DFT results

With DFT (r2SCAN), we obtain for ScZrRh [Cmcm] a formation energy of -0.7 eV per atom.

With DFT (r2SCAN), we obtain for EuHO$_{5}$S [P2$_{1}$/c] an effective density of valence states at 300 K of 9e+20 per cm³, a distance to the next valence band of its spin of 0.00 eV and a distance to the valence top of the other spin of 0.14 eV.

With r²SCAN+rVV10, we obtain for Mg2SnBi [Cmcm] a states at Fermi level with spin-orbit coupling of 0.34 per eV per atom.

Calculations on CePb2Rb3Se6 [C2/m] with r²SCAN+rVV10 yield a mean Bader basin volume (Rb) of 28.8 Å³, a mean Bader basin volume (Pb) of 25.2 Å³, a mean Bader basin volume (Ce) of 19.9 Å³ and a mean Bader basin volume (Se) of 38.1 Å³.